Simulation summary

We ran v2-sregTM on Nb2NiBi in P21/m and found that its average DOS within approximately ±0.2 eV of the Fermi level is 0.842 states/eV per atom. We ran DFT-r2SCAN on trigonal ordered MnSe₀.₅Te₀.₅ in P3m1, no. 156 (remark: not the ground state) and found that its G_VRH is 13.39 GPa, its polycrystalline Young's modulus (Hill) is 36.74 GPa, its elastic tensor component C11 is 66.51 GPa, its elastic tensor component C12 is 39.95 GPa, its elastic tensor component C13 is 36.02 GPa and its elastic tensor component C33 is 71.92 GPa. When monoclinic PtSe₄Sn in C2/m, no. 12 is calculated with TASK, the median ħω of optical transitions is 3.693 eV. We ran BEEF-vdW on orthorhombic Al₇Pt₅Rh₂ in Cmmm, no. 65 and found that its formation energy from the elements is -0.95 eV per atom.